DFT results

r²SCAN+rVV10 predicts that the (331) surface of ZrRhSb (F-43m) (remark: may be polar) has a surface energy γ of 2.1 J/m2.